Formula & Symmetry & Method & Theoretical band gap [eV] \\
\hline
Cs3Gd2Cl9 & P-3m1 & DFT-HSE06 & 5.85 \\
YPt$_{2}$Ge$_{3}$ & C2/m & DFT-r2SCAN & 0.00 \\
Tl$_{2}$AgUBr$_{8}$ & P2/m & DFT-HSE06 & 1.72 \\
Ni$_{5}$AuSe$_{8}$ & F$\bar{4}$3m & DFT-HSE06 & 0.00 \\
C18H12Cl3OP & P-1 & DFT-HSE06 & 4.48 \\
SrPb2CrF8 & P-1 & r2SCAN+U & 2.72 \\
Sc2Nb3C4 & C2/m & DFT-r2SCAN & 0.00 \\
CoSnF$_{6}$ & R$\bar{3}$ & DFT-HSE06 & 4.18 \\
Na2NiSe2 & Cmc21 & DFT-r2SCAN & 0.70 \\
Rb$_{2}$ReBr$_{5}$Cl & I4mm & DFT-HSE06 & 2.66 \\
Bi$_{6}$GaNb$_{3}$O$_{18}$ & P1 & DFT-HSE06 & 3.62 \\
Na6VF8 & Fm-3m & DFT-HSE06 & 3.13 \\